First-principles data

## Co2GeZn(100) [Fm-3m], a half layer of ZnGe termination above 2 Co
DFT (r2SCAN) results
outer atoms move out from slab middle (Zn): -0.07 Å
outer atoms move out from slab middle (Ge): -0.11 Å

## Ba3CrN3 [P63/m], (0001) surface, ending in Ba3CrN3 over Ba3CrN3
DFT (r2SCAN) results
outer atoms move out from slab middle (Ba): 0.01 Å
outer atoms move out from slab middle (Cr): -0.18 Å
outer atoms move out from slab middle (N): -0.15 Å

## TaCo2B [P21/c], (010) surface, ending in 2 Co over TaB
DFT (r2SCAN) results
outer atoms move out from slab middle (Co): -0.08 Å

## L12 Mn3Rh(111) [Pm-3m], Mn3Rh termination above Mn3Rh
DFT (r2SCAN) results
outer atoms move out from slab middle (Rh): -0.12 Å

## layered hexagonal MgMoN2(0001), a half layer of Mg termination above N
DFT (r2SCAN) results
outer atoms move out from slab middle (Mg): -0.23 Å

## MnPrSi(001) [P4/nmm], Pr termination above Si
DFT (r2SCAN) results
outer atoms move out from slab middle (Pr): -0.10 Å

## HgGeSe [C2/m], (100) surface, ending in Hg over Ge
r2SCAN+rVV10 results
outer atoms move out from slab middle (Hg): 0.23 Å

## AgAlHg2Te4(001) [I-42m], a half layer of Hg termination above 2 Te
r2SCAN+rVV10 results
outer atoms move out from slab middle (Hg): -1.42 Å

## cubic Laves phase Au2Na(100), a half layer of Au termination above Na
DFT (r2SCAN) results
outer atoms move out from slab middle (Au): -0.10 Å

## GePd5(110) [C2/m], Pd termination above Pd and Ge
DFT (r2SCAN) results
outer atoms move out from slab middle (Pd): -0.17 Å

## β-K2SO4-type rubidium tetrachlorocobaltate(II), (101) face, 2 Cl termination above Rb
r2SCAN+U+rVV10 results
outer atoms move out from slab middle (Cl): 0.00 Å

## D03 triiron silicide(111), a half layer of Fe termination above Fe and Si
DFT (r2SCAN) results
outer atoms move out from slab middle (Fe): -0.18 Å

## EuGe2-type strontium digermanide(0001), a half layer of Sr termination above Ge
DFT (r2SCAN) results
outer atoms move out from slab middle (Sr): -0.33 Å

## Ti2GeSi3 [Pmmn], (010) surface, ending in Ti2GeSi3 over Ti2GeSi3
DFT (r2SCAN) results
outer atoms move out from slab middle (Ti): -0.10 Å
outer atoms move out from slab middle (Ge): 0.21 Å

## Al4Ba(001) [I4/mmm], a half layer of Ba termination above Al
DFT (r2SCAN) results
outer atoms move out from slab middle (Ba): -0.13 Å

## CuPSiZr(112) [P4/nmm], P termination above Zr
DFT (r2SCAN) results
outer atoms move out from slab middle (P): 0.05 Å

## AgDySe2(001) [P212121], Se termination above DyAg, Se and Se
DFT (r2SCAN) results
outer atoms move out from slab middle (Se): 0.08 Å

## InPPd5(112) [P4/mmm], 2 Pd termination above PdInP
DFT (r2SCAN) results
outer atoms move out from slab middle (Pd): -0.08 Å

## tetragonal YOF [P4/nmm], (100) surface, ending in half a plane of YOF over YOF
DFT (r2SCAN) results
outer atoms move out from slab middle (O): -0.06 Å
outer atoms move out from slab middle (Y): -0.25 Å
outer atoms move out from slab middle (F): -0.10 Å

## strontium phosphinate(110) [C2/c], H termination above a half layer of O and P
r2SCAN+rVV10 results
outer atoms move out from slab middle (H): 0.28 Å

## BaZn2P2 [I4/mmm], (001) surface, ending in half a plane of Ba over P
DFT (r2SCAN) results
remark: The ionisation energy lies outside the usual range, so it may be wrong
outer atoms move out from slab middle (Ba): -0.59 Å

## Ag3TiSe4 [P-43m], (100) surface, ending in half a plane of Ag over 2 Se
r2SCAN+rVV10 results
outer atoms move out from slab middle (Ag): -0.36 Å

## AsCa(10-10) [P-62m], Ca termination above 2 As, Ca and Ca2As2
r2SCAN+rVV10 results
outer atoms move out from slab middle (Ca): -0.21 Å

## Ga2Rh3Sc(0001) [P-3m1], a half layer of Rh termination above Ga
DFT (r2SCAN) results
outer atoms move out from slab middle (Rh): -0.31 Å